DFT results

Q: What does r2SCAN give for the (001) surface of IrGaBa2O2 in No. 129?
A: The surface energy is 0.49 J m-2.

Q: What does r2SCAN give for YLuCl6 in No. 148?
A: The calculated band gap E_g is 5.14 eV.

Q: What does r2SCAN give for spinel MnCo2S4?
A: The density is 4.46 g/cm³ and the E_coh per atom is 4.18 eV per atom.

Q: What does r2SCAN+rVV10 give for the (111) surface of HfSc2Ge7Te12 in No. 12?
A: The surface energy is 0.44 J m-2.